We ran the study of a defect (r2SCAN, against HSE06's band edges) on interstitial Ne in 2H-SiC in P63mc and found that its defect's formation energy in mid-gap, under the growth that favours it is 6.40 eV and its interstitial's formation energy in mid-gap, from its element is 6.40 eV.